Simulation summary

When *SiH2I → *SiHI + *H on Mo3Si(110) (Si-terminated) is calculated with r²SCAN+rVV10//rev-vdW-DF2 (remark: not checked against measurements), the energy of reaction with all species adsorbed separately is -0.07 eV.
We ran RPBE on V on Al's site paired with one Al vacancy in Al3 V1 (I4/mmm, No. 139) (D022 structure) (remark: the same calculation in r2SCAN missed its lab check on diffusion in compounds; uses lower magnetic states in which it wasn't relaxed) and found that its effective defect formation energy in the stoichiometric compound at 300 °C is 2.54 eV.
When the fluorite CoSi2(111)/CoSi2(111) interface (Si termination on both sides) with 27.8 × 10¹⁴ O atoms/cm² (listed from the bottom up, close-packed rows parallel, the two leads aligned) is calculated with DFT-r2SCAN (remark: an idealized interface; a lower structure may exist), the Bader charge transfer per unit area, O (positive when the O donates electrons) is -46.7 e/nm².
When *SiF3N(CH3)2 → *SiF2N(CH3)2 + *F on NbSi2(10-12) (Si-terminated) is calculated with RPBE//rev-vdW-DF2 (remark: the saddle has no imaginary mode on a rigid slab; the surface itself rearranges; DFT didn't follow the whole path), the transition-state energy relative to the gas-phase reactant is 1.18 eV.
We ran optB88-vdW//rev-vdW-DF2 on CH3NC(CH3)(O)NCH3 adsorbed on the Cu(111) surface (remark: the same calculation in rev-vdW-DF2 missed its lab check) and found that its E_form using CH4, NH3, H2O and H2 gases as references is 5.43 eV.
We ran harmonic transition-state theory on optB88-vdW//rev-vdW-DF2 on the Langmuir–Hinshelwood step Ti(CH3CH(CH2)CH3)F3(ad) + H(ad) → TiF3(ad) + CH3CH(CH3)CH3(ad) on Al3Ti(110) with Al termination (remark: the same calculation in rev-vdW-DF2 missed its lab check on barriers) and found that its log10 of the site-normalized forward rate constant in s⁻¹ at unit coverages, 200 °C is 5.4, its log10 of the site-normalized forward rate constant in s⁻¹ at unit coverages, 300 °C is 6.8, its log10 of the site-normalized forward rate constant in s⁻¹ at unit coverages, 400 °C is 7.8 and its lg(k_rev/s⁻¹) at 300 °C, site-normalised, unit coverages is 5.9.
When In-for-Se substitution in a freestanding 2H-phase MoSe2 monolayer is calculated with r²SCAN+rVV10 (remark: not checked against measurements), the neutral formation energy referenced to solid In and solid Se is 2.93 eV.
When the reaction N-WF5* + NH3 → N-WF4(NH2)* + HF (co-reactant's ligand exchange; following N-H* + WF6 → N-WF5* + HF; the grafted W is bonded to one N of the surface; one surface proton has also moved) on β-Si3N4(0001) with 6.0 NH2 and 6.0 NH per nm² (1.50 nm² cell) is calculated with r²SCAN+rVV10, the new W-N bond length in the product is 1.95 angstrom.
When a Zn atom (with a share of the trapped electrons; neighbours O at 1.98, 2.01 and 2.09 Å; nearest metal Zn at 2.57 Å; 4.43 Å from the defect) at interstitial H (charge -1; as a hydroxyl; nearest metals Zn at 2.5 Å, Zn at 2.5 Å, Zn at 2.5 Å, Zn at 2.6 Å and Zn at 3.1 Å) in amorphous In-Ga-Zn oxide (In:Ga:Zn = 1:1:4) is calculated with HSE06 ΔSCF on r²SCAN geometries (remark: not checked against measurements; a learned potential made the glass; metals trap two of the electrons, and in HSE06 such forms are almost never as stable as charge +1; without the cell's charged background, about 0.2 eV higher per unit of positive charge), the XPS chemical shift ΔEb of the Zn 2p level relative to its mean in the defect-free film is -0.01 eV.
When an O atom (bonded to 2 In and 1 Ga; 3.41 Å from the defect) at an O vacancy holding one H (charge +1; as H on metal; the missing O was bonded to 2 In and 1 Ga; nearest metals Ga at 1.6 Å, In at 2.1 Å, In at 2.9 Å, In at 3.1 Å and Ga at 3.2 Å) in amorphous In-Ga-Zn-O (In:Ga:Zn = 4:2:3) is calculated with LAK on r²SCAN geometries (remark: such values missed their lab check; a learned potential made the glass), the nuclear quadrupole coupling constant C_Q of ¹⁷O is 5.29 MHz.
We ran DFT-r2SCAN on Al1 Ni1 (Pm-3m, No. 221) (in tension along [100], other stresses relaxed) (remark: not checked against measurements; in r2SCAN an instability sets in before the peak) and found that its critical engineering strain εc at peak tensile stress is 60 %.
We ran PBEsol + Landauer transport on F at the Σ9 (221)[1-10] symmetric tilt boundary in face-centred cubic Rh (substituting for Rh, 2.31 solute atoms per nm²) (remark: the same calculation in r2SCAN missed its lab check on pure metals' clean boundaries; may not be converged) and found that its ΔRA relative to the clean boundary is 0.057 fΩ m², its area-specific resistance is 0.464 fΩ m², its mean electron reflection probability is 51.0 % and its Landauer G/A is 1.099 ×10¹⁵ S/m².
We ran r²SCAN-D4//ωB97X-D3(BJ) on the gas-phase dissociative electron attachment e⁻ + N2H4 → N2H3 + H⁻ (parent molecule: hydrazine) (remark: not checked against measurements) and found that its thermochemical threshold at 0 K is 2.53 eV.
We ran HSE06+rVV10 on r²SCAN+rVV10 geometries on a lone chromium (Cr) atom on free-standing monolayer h-BN with a six-atom vacancy cluster forming one ring (remark: the same calculation in r2SCAN+rVV10 missed its lab check) and found that its adsorption energy at the most stable site, relative to the isolated atom (positive = bound) is 4.39 eV and its energy of the lowest-energy site referenced to the adatom on the pristine sheet is -4.20 eV.
We ran DFT-HSE06 on Mo at an interstitial site (Mo(i)) in 4H-SiC (in its lowest form at each charge) (remark: the spin is unsure; not checked against measurements) and found that its defect relaxation volume in charge state +2 at EF = E_VBM is 14.2 Å3, its relaxation volume in charge state +2 with the Fermi level at the conduction band minimum is 15.0 Å3, its formation energy shift per percent of tensile biaxial (001) strain, q = +2, at EF = EV is -523 meV/%, its dE_f/dε for uniaxial stress ∥ [100] (ε > 0 in tension, q = +2, EF = E_VBM, min. over orientations) is -234 meV/% and its maximum strain derivative of the defect formation energy over orientations, uniaxial tension along [100], charge state +2, Fermi level at the VBM is -193 meV/%.
We ran PBE0-D3(BJ)//ωB97X-D3(BJ) on the gas-phase dissociative ionization e⁻ + ZrCl2(NMe2) → ZrCl2 + NMe2⁺ + 2 e⁻ (remark: not checked against measurements; a ground state's spin is unsure; the ion is taken intact, though it has a lower isomer) and found that its thermochemical threshold at 0 K is 12.71 eV.
When the band of the C-H stretch of CH3 bonded to N (the highest in wavenumber of 5 such; one mode per cell) at the reacting site after the step Hf(NMe2)4 → Hf(NMe2)3* + NMe2* on bare Ru(0001) (1.0 nm² cell) is calculated with r²SCAN+rVV10 (remark: not checked against measurements; the product may have lower forms), the per-cell infrared absorption intensity for light polarized normal to the surface is 1.6 km/mol.
We ran DFT (LDA) on TiO2 in the rutile structure with La on 2 of the Ti sites and F on 2 of the O sites in 8 formula units (lowest arrangement found, stress-free, space group P1, the ideal rutile cell's axes a ≤ b, single domain at 0 K and fixed strain) (remark: the same calculation in r2SCAN+rVV10 missed its lab check; the rutile cell is partly reconstructed; undoped rutile TiO2 comes out much too soft) and found that its average static dielectric constant is 30.0, its εa(0) is 24.8, its b-axis static dielectric constant is 25.5 and its static εr along c is 39.6.
When the reaction SiHN(CH3)2* → SiN(CH3)2* + H* on TaSi2(10-12) is calculated with non-spin-polarized r²SCAN+rVV10//rev-vdW-DF2 (remark: the same calculation in rev-vdW-DF2 missed its lab check; these minima needn't be the lowest), the ETS − E_min, with min the local minimum just before the transition state is 0.016 eV and the Ea,rev from the local minimum directly following the TS is 0.091 eV.
When PtTe (R-3m) (r2SCAN structure) is calculated with PBEsol + Boltzmann transport with a constant mean free path (remark: the same calculation in r2SCAN missed its lab check; without dispersion, so weakly bound layers or chains may lie too far apart), the ordinary low-field Hall coefficient RH for B ∥ a at 295 K (negative for electrons) is 1.56 ×10⁻¹⁰ m³/C, the RH (ordinary, B → 0, B ∥ c, T = 295 K, negative if electron-like) is 2.06 ×10⁻¹⁰ m³/C and the direction-averaged ordinary low-field Hall coefficient RH at 295 K (negative for electrons) is 1.73 ×10⁻¹⁰ m³/C.
When an In substitutional on Ga (In(Ga)) in β-Ga2O3 (C2/m, No. 12) (octahedral Ga site, neutral, averaged over directions) is calculated with PBEsol (partly with r²SCAN force constants) + T-matrix and Boltzmann transport (remark: the same calculation in r2SCAN missed its lab check), the lattice thermal conductivity at 300 K for a defect concentration of 1 × 10¹⁷ cm⁻³ is 17.0 W/mK, the phonon heat conductivity for 1 × 10¹⁸ defects per cubic centimetre at 300 K is 16.9 W/mK, the κph (T = 300 K, n_def = 1 × 10¹⁹ cm⁻³) is 16.8 W/mK, the lattice contribution to the thermal conductivity at 300 K with 1 × 10²⁰ defects per cm³ is 15.4 W/mK and the κL at 300 K with 1 × 10²¹ defects/cm³ is 10.7 W/mK.
When Mn at an interstitial site (Mn(i)) in C (Fd-3m, No. 227) (charge +1, no free-carrier scattering) is calculated with HSE06 (partly with r²SCAN force constants) + T-matrix and Boltzmann transport (remark: the same calculation in r2SCAN missed its lab check on dopants that give free carriers; from a small supercell, whose images affect the defect strongly), the lattice thermal conductivity at 300 K for a defect concentration of 1 × 10¹⁷ cm⁻³ is 2570 W/mK, the phonon heat conductivity for 1 × 10¹⁸ defects per cubic centimetre at 300 K is 2240 W/mK, the κph (T = 300 K, n_def = 1 × 10¹⁹ cm⁻³) is 1220 W/mK and the lattice contribution to the thermal conductivity at 300 K with 1 × 10²⁰ defects per cm³ is 354 W/mK.
When the gas-phase dissociative electron attachment e⁻ + SiMe2(NH2)2 → SiMe2(NH2)⁻ + NH2 is calculated with CCSD(T)//ωB97X-D3(BJ) (remark: not checked against measurements), the thermochemical threshold at 0 K is 3.87 eV.
When an O atom (bonded to 1 Ga and 3 Zn; to 2 Ga and 2 Zn without the defect; 2.49 Å from the defect) at an O vacancy holding one H (charge -1; as H on metal; the missing O was bonded to 2 Ga and 2 Zn; nearest metals Zn at 1.3 Å, Zn at 1.6 Å, Ga at 2.3 Å, In at 2.8 Å and Ga at 3.2 Å) in a-InGaZnO4 model prepared by cooling at 3 K/ps is calculated with HSE06 on r²SCAN geometries (remark: such values missed their lab check; a learned potential made the glass; it may ionize in a larger cell; metals trap two of the electrons, and in HSE06 such forms are almost never as stable as charge +1), the nuclear quadrupole coupling constant C_Q of ¹⁷O is 3.51 MHz.